HfO6Pb2Zr (P4/mmm) | MACE-MPA-0 (machine-learned potential) | energy of formation -2.62 eV/atom
S5TaV (I4mm), at a pressure of 2 GPa | PBEsol | volume 29.9 Å³/atom
Ag4Bi2Na (R-3m) | SevenNet-0 (machine-learned potential) | energy of formation -0.09 eV/atom
GeTi (F-43m) | rSCAN | volume 24.7 Å³/atom